DFT results

Within DFT (PBEsol), TaPt2Ag (I4/mmm) is found to have a direction-averaged ρλ of 20.03 10⁻¹⁶ Ω m², a basal-plane resistivity scaling figure of merit (ρ_0λ) of 20.95 10⁻¹⁶ Ω m², a ρ × λ parallel to the c axis of 18.41 10⁻¹⁶ Ω m², a Poisson's ratio (Hill) of 0.332, a v_L (polycrystal) of 4.580 km/s and a v_t (polycrystal) of 2.296 km/s.